First-principles data

r2SCAN gives La₂Zr₃N₄ (R3̄m) a density of 7.00 g/cm³, an energy above competing phases of 78 meV/atom, a cohesive energy of 6.47 eV/atom and a states at Fermi level of 0.58 per eV per atom.